Simulation summary

HSE06 ΔSCF on r2SCAN+rVV10 geometries gives a C atom (in CH3; bonded to 3 H, and to Si of the surface) of reacted Hf(MeCp)2Me(OMe) (split into C13H17ClHfO (with Cl from the slab, with no bond to the surface) and CH3 (on Si)) on dimerized Si(100) (2×1) with a monolayer of Cl, one on each dimer atom (coverage 0.42 × 10¹⁴ cm⁻²) (remark: its lab check passed, but had no case like this; other products may be lower) a binding energy E$_{b}$ of the carbon 1s level with respect to the vacuum level of the surface without adsorbates (calibrated to one measured line) of 289.02 eV.
TASK on r2SCAN geometries predicts that GaP (F-43m) with Be replacing 1.56% of the Ga atoms (3.9×10²⁰ cm⁻³) (neutral dopants in a periodic supercell, undoped r2SCAN lattice parameters, without SOC) (remark: not checked against measurements) has a free-hole count per dopant of 1.